First-principles data

In4GaAs4Sb(100) slab [Imm2, orthorhombic], film thickness 8.6 Å; DFT-PBEsol; surface energy 0.50 J/m2
Ca2RhGeSn(010) slab [C2/m, monoclinic], film thickness 8.8 Å; HSEsol; theoretical band gap 0.00 eV
ScAl2Si [P4/mmm], Ni substituting for Al, 1 in 16; DFT-HSE06; substitution energy -0.78 eV
CaInAlF6 [P312, trigonal], La_Ca, 1/6 substitution; DFT-HSE06; theoretical widest gap near the Fermi level 4.250 eV; theoretical gap between filled and empty levels 0.765 eV; net spin moment of the cell 1 μB; largest spin moment on one atom 0.087 μB
MgCdZn3Te5 [Imm2]; DFT-PBEsol; bulk modulus 45 GPa
ZnCd7SeTe7 [Pmm2]; WC; theoretical band gap 0.37 eV
VS2N3Cl2 [P-1, triclinic]; HSE06+D3(BJ); theoretical widest gap near the Fermi level 1.667 eV; theoretical gap between filled and empty levels 1.667 eV
U2Ni2Sn(100) slab [P4/mbm, tetragonal], film thickness 6.7 Å; DFT-r2SCAN (remark: doubtful: this method may have relaxed the cell to another structure than the given one); density of states within about 0.2 eV of the Fermi level 1.149 states/eV per atom; spin polarisation near the Fermi level 38.75 %; largest spin moment on one atom 2.463 μB
Au4In3SbO8 [R-3m]; r2SCAN-L (remark: doubtful: it includes the strain energy of another functional's geometry); energy of mixing from AuInO2 and AuSbO2 in the R-3m structure -17.13 meV/atom
ScHfP2 [I41/amd, tetragonal], Y_Hf, 1/8 substitution; DFT-HSE06; density of states within about 0.4 eV of the Fermi level 0.250 states/eV per atom
Ta4Mo3 [R3m, rhombohedral]; EAM (force field); shear modulus (Hill average) 87.31 GPa; Young's modulus (Hill average) 231.3 GPa; elastic constant C11 344.6 GPa; elastic constant C12 165.1 GPa; elastic constant C13 153.2 GPa; elastic constant C33 347.2 GPa
ferric antimonate [Cmmm, orthorhombic]; PET-OMat-S (machine-learned potential); bulk modulus 176 GPa
MnNiF6 [R-3], Sn substituting for Mn, 1 in 4; optB88-vdW; net spin moment of the cell 17 μB; largest spin moment on one atom 2.727 μB
Hf3InN [Cmcm, orthorhombic], V_Hf^0 (15-fold site), 30-site supercell, all Δμ = 0 relative to the elemental phases; PET-OMAD-S (machine-learned potential); formation energy 2.74 eV
Rb2OsCl4Br2 [I4/mmm, tetragonal]; SevenNet-l3i5 (machine-learned potential) (remark: without LO-TO splitting); highest zone-center phonon 294 cm-1
MgCu4In [F-43m, cubic], Zn_In, 1/4 substitution; SG4; density of states within about 0.4 eV of the Fermi level 0.399 states/eV per atom